Task: estimate the DFT (LDA) result for Mg₆PdAl₂ (P6̄2m) (compare: mixture).
Answer: V_0 (LDA) 18.66 Å^3/atom and LDA-calculated formation enthalpy ΔH_f at 0 K -0.195 eV/atom